DFT results

15R-zinc(II) sulfide (R3m configuration 2 prior to optimization) was studied in PBEsol, where its ΔE relative to R3m (form 1) equals 0.30 meV per atom.
Within Stillinger-Weber (force field), wurtzite cadmium(II) sulfide is found to have a ΔE relative to R3m (form 1) of 0.00 meV per atom.